DFT results

Calculations on zinc-blende SiGe with DFT (PBEsol) yield an incompressibility of 82 GPa.

Calculations on In2PAs (P213) with DFT (PBE) yield an incompressibility of 51 GPa.